Calculated properties

Formula & Space group & Theory & Result \\
\hline
rhombohedral ZrSc$_2$CaO$_6$ & R3 & r²SCAN & electron density of states mass 16 m_e; effective density of conduction states at 300 K 1.6e+21 per cm³; distance to the next conduction band 0.01 eV; hole mass 3.8 m_e; hole density of states mass 8.7 m_e; effective density of valence states at 300 K 6.4e+20 per cm³ \\
orthorhombic HfAg$_2$Cs$_2$S$_4$ & C222 & r2SCAN+rVV10 & electron density of states mass 0.61 m_e; effective density of conduction states at 300 K 1.2e+19 per cm³; distance to the next conduction band 0.62 eV; hole mass 0.99 m_e; hole density of states mass 2.5 m_e; effective density of valence states at 300 K 9.9e+19 per cm³ \\
rhombohedral AcMoB$_2$O$_6$ & R$\bar{3}$ & r2SCAN+U & electron density of states mass 2.6 m_e; effective density of conduction states at 300 K 1.1e+20 per cm³; distance to the next conduction band of its spin 0.81 eV; distance to the conduction bottom of the other spin 0.17 eV; hole mass 2.6 m_e; hole density of states mass 3.9 m_e \\
Ba2ReO5(OH) & Cm & r²SCAN & electron density of states mass 1.7 m_e; effective density of conduction states at 300 K 5.7e+19 per cm³; distance to the next conduction band 0.39 eV; hole mass 4.9 m_e; hole density of states mass 5.2 m_e; effective density of valence states at 300 K 2.9e+20 per cm³ \\
triclinic FeAgLaCaO$_6$ & P1 & r2SCAN+U & electron density of states mass 2.8 m_e; effective density of conduction states at 300 K 1.2e+20 per cm³; distance to the next conduction band of its spin 0.06 eV; hole mass 1.9 m_e; hole density of states mass 3.5 m_e; effective density of valence states at 300 K 1.6e+20 per cm³ \\
monoclinic SnTiNaCl$_6$ & C2/c & r2SCAN+U+rVV10 & electron density of states mass 8.5 m_e; effective density of conduction states at 300 K 6.3e+20 per cm³; distance to the next conduction band of its spin 0.07 eV; hole mass 13 m_e; hole density of states mass 9.7 m_e; effective density of valence states at 300 K 7.6e+20 per cm³ \\
Rb2TaOF5 & I4mm & r²SCAN & electron density of states mass 13 m_e; effective density of conduction states at 300 K 1.2e+21 per cm³; distance to the next conduction band 0.84 eV; hole mass 39 m_e; hole density of states mass 41 m_e; effective density of valence states at 300 K 6.7e+21 per cm³ \\
Rb4TlF5 & I4 & r²SCAN & electron density of states mass 1.8 m_e; effective density of conduction states at 300 K 6.2e+19 per cm³; distance to the next conduction band 0.70 eV; hole mass 2.0 m_e; hole density of states mass 5.9 m_e; effective density of valence states at 300 K 3.6e+20 per cm³ \\
triclinic C$_9$H$_{21}$CuIN$_3$ & P$\bar{1}$ & r2SCAN+rVV10 & electron density of states mass 3.0 m_e; effective density of conduction states at 300 K 1.3e+20 per cm³; distance to the next conduction band 0.05 eV; hole mass 45 m_e; hole density of states mass 15 m_e; effective density of valence states at 300 K 1.4e+21 per cm³ \\
triclinic C$_{18}$H$_{20}$MnN$_4$O$_8$ & P$\bar{1}$ & r2SCAN+rVV10 & electron density of states mass 4.9 m_e; effective density of conduction states at 300 K 2.8e+20 per cm³; distance to the next conduction band of its spin 0.26 eV; distance to the conduction bottom of the other spin 0.01 eV; hole density of states mass 11 m_e; effective density of valence states at 300 K 8.6e+20 per cm³ \\
Ca3As2 & R-3c & r2SCAN+rVV10 & electron density of states mass 0.25 m_e; effective density of conduction states at 300 K 3.2e+18 per cm³; distance to the next conduction band 0.78 eV; hole mass 1.2 m_e; hole density of states mass 2.9 m_e; effective density of valence states at 300 K 1.2e+20 per cm³ \\
orthorhombic ordered Cd$_{0.6}$Zn$_{0.4}$Te$_{0.2}$Se$_{0.8}$ & Imm2 & r2SCAN+rVV10 & electron density of states mass 0.10 m_e; effective density of conduction states at 300 K 8.3e+17 per cm³; distance to the next conduction band 1.77 eV; hole mass 0.49 m_e; hole density of states mass 1.4 m_e; effective density of valence states at 300 K 4.2e+19 per cm³ \\
monoclinic CuCaF$_6$ & C2/m & r²SCAN & electron density of states mass 6.5 m_e; effective density of conduction states at 300 K 4.2e+20 per cm³; distance to the next conduction band of its spin 0.53 eV; hole mass 4.3 m_e; hole density of states mass 5.4 m_e; effective density of valence states at 300 K 3.1e+20 per cm³ \\
Gd6NiCl10 & P-1 & r2SCAN+rVV10 & electron density of states mass 1.7 m_e; effective density of conduction states at 300 K 5.7e+19 per cm³; distance to the next conduction band of its spin 0.09 eV; hole mass 1.8 m_e; hole density of states mass 2.6 m_e; effective density of valence states at 300 K 1e+20 per cm³ \\
monoclinic WPO$_4$F & C2/c & r2SCAN+U & electron density of states mass 4.4 m_e; effective density of conduction states at 300 K 2.3e+20 per cm³; distance to the next conduction band of its spin 0.00 eV; hole mass 11 m_e; hole density of states mass 7.9 m_e; effective density of valence states at 300 K 5.6e+20 per cm³ \\
monoclinic SnScF$_7$ & P2$_1$ & r²SCAN & electron density of states mass 1.1 m_e; effective density of conduction states at 300 K 2.9e+19 per cm³; distance to the next conduction band 0.43 eV; hole mass 14 m_e; hole density of states mass 12 m_e; effective density of valence states at 300 K 1.1e+21 per cm³ \\